First-principles data

With PBEsol ΔSCF on r²SCAN+rVV10 geometries, we obtain for a surface Si atom (bonded to O and Ge, and to 2 F of the adsorbate; 0.4 Å below the adsorbate-free surface's top heavy atom) beside reacted F2 (split into 2 × F (on Si)) on Si0.5Ge0.5(100) slab with one Si-bound OH and one Ge-bound H per dimer, alternating between the two sides of the row (areal coverage of 0.82 per square nanometer) (remark: one random arrangement of the alloy; other products may be lower) a core-level Si 2p3/2 binding energy (from the vacuum level of the adsorbate-free surface, calibrated to one measured line) of 106.42 eV and a core-level Si 2p3/2 binding-energy shift (relative to the substrate's own line) of 2.66 eV.
Calculations on a surface Si atom (bonded to O and 2 C, and to O of the adsorbate; 1.2 Å below the adsorbate-free surface's top heavy atom) beside reacted COS (turned into C2H3OS (with CH3 from the slab, on Si)) on silylated SiO2 (α-cristobalite, (101) face) with 2.4 –OSi(CH₃)₃ and 2.4 residual OH per nm² (areal coverage of 0.61 per square nanometer) with r²SCAN ΔSCF on r²SCAN+rVV10 geometries (remark: its lab check passed, but had no case like this; one of several forms of this termination; other products may be lower) yield a core-level Si 2p3/2 binding energy (from the vacuum level of the adsorbate-free surface, calibrated to one measured line) of 106.78 eV, a core-level Si 2p3/2 binding-energy shift (relative to the substrate's own line) of -1.07 eV, an initial-state part of the Si 2p3/2 shift (relative to the substrate's own line) of -0.82 eV and a final-state (screening) part of the Si 2p3/2 shift (relative to the substrate's own line) of -0.25 eV.
Calculations on a surface Si atom (bonded to 3 N, and to C and Mg of the adsorbate; 0.2 Å below the adsorbate-free surface's top heavy atom) beside reacted MgCp2 (split into C5H5Mg (on N and Si) and C5H5 (on Si)) on bare β-Si3N4(0001) (coverage 0.67 per nm²) with r²SCAN ΔSCF on r²SCAN+rVV10 geometries (remark: its lab check passed, but had no case like this; the surface is metastable, as it has a lower form; other products may be lower) yield a core-level Si 2p3/2 binding energy (from the vacuum level of the adsorbate-free surface, calibrated to one measured line) of 107.33 eV, a core-level Si 2p3/2 binding-energy shift (relative to the substrate's own line) of 0.52 eV, an initial-state part of the Si 2p3/2 shift (relative to the substrate's own line) of 0.79 eV and a final-state (screening) part of the Si 2p3/2 shift (relative to the substrate's own line) of -0.27 eV.
With HSE06 ΔSCF on r²SCAN+rVV10 geometries, we obtain for a surface Si atom (bonded to 3 Si, and to F of the adsorbate; 5.4 Å below the adsorbate-free surface's top heavy atom) beside reacted XeF2 (split into Xe (with no bond to the surface) and 2 × F (on Si)) on Cl/Si(111) (1 ML, one Cl on each top Si) (areal coverage of 0.87 per square nanometer) (remark: its lab check passed, but had no case like this; other products may be lower) a core-level Si 2p3/2 binding energy (from the vacuum level of the adsorbate-free surface, calibrated to one measured line) of 106.40 eV and a core-level Si 2p3/2 binding-energy shift (relative to the substrate's own line) of 1.17 eV.
With r²SCAN ΔSCF on r²SCAN+rVV10 geometries, we obtain for a Si atom (in Cl3Si; bonded to 3 Cl, and to Pt of the surface) of reacted Si2Cl6 (split into Cl3Si (on Pt), Cl2Si (on Pt) and Cl (on Pt)) on adsorbate-free Pt (111) facet (areal coverage of 0.94 per square nanometer) (remark: its lab check passed, but had no case like this; other products may be lower) a core-level Si 2p3/2 binding energy (from the Fermi level, calibrated to one measured line) of 101.46 eV.
Calculations on a surface Si atom (bonded to 3 C, and to O of the adsorbate; level with the adsorbate-free surface's top heavy atom) beside reacted EtOH (split into C2H5O (on Si) and H (on C)) on bare 4H-SiC(11-20) (coverage 0.93 per nm²) with PBEsol ΔSCF on r²SCAN+rVV10 geometries (remark: other products may be lower) yield a core-level Si 2p3/2 binding energy (from the vacuum level of the adsorbate-free surface, calibrated to one measured line) of 105.35 eV and a core-level Si 2p3/2 binding-energy shift (relative to the substrate's own line) of -0.21 eV.
Calculations on a surface Si atom (bonded to 2 Si and 3 Ti, and to C of the adsorbate; 0.1 Å below the adsorbate-free surface's top heavy atom; one of 2 alike) beside intact adsorbed CF2 on TiSi2(001) (Strukturbericht C54, clean surface) (areal coverage of 0.64 per square nanometer) with RPBE ΔSCF on r²SCAN+rVV10 geometries (remark: its lab check passed, but had no case like this; the thin slab distorts; the surface is metastable, as it has a lower form; at best metastable, as a reacted form is lower) yield a core-level Si 2p3/2 binding energy (from the Fermi level, calibrated to one measured line) of 99.33 eV and a core-level Si 2p3/2 binding-energy shift (relative to the substrate's own line) of 0.26 eV.
With RPBE ΔSCF on r²SCAN+rVV10 geometries, we obtain for a Si atom (in a molecule with no bond to the surface; bonded to O and 3 C) of intact adsorbed SiMe3(OEt) on O-precovered Ru(0001) (0.25 ML, hcp sites, 2×2) (areal coverage of 0.99 per square nanometer) (remark: its lab check passed, but had no case like this; the hole is probably overscreened in this small cell) a core-level Si 2p3/2 binding energy (from the Fermi level, calibrated to one measured line) of 100.90 eV.
Calculations on a Si atom (bonded to 3 H and N, and to O of the surface) of intact adsorbed SiH3(NiPr2) on pristine monoclinic ZrO2(-111) (areal coverage of 0.75 per square nanometer) with r²SCAN ΔSCF on r²SCAN+rVV10 geometries (remark: its lab check passed, but had no case like this) yield a core-level Si 2p3/2 binding energy (from the vacuum level of the adsorbate-free surface, calibrated to one measured line) of 105.87 eV.
Calculations on a Si atom (bonded to 4 F, and to O of the surface) of intact adsorbed SiF4 on HfO2(001) (monoclinic, hydroxylated, bridging OH at 7.6 nm⁻²) (areal coverage of 0.95 per square nanometer) with r²SCAN ΔSCF on r²SCAN+rVV10 geometries (remark: its lab check passed, but had no case like this) yield a core-level Si 2p3/2 binding energy (from the vacuum level of the adsorbate-free surface, calibrated to one measured line) of 108.75 eV.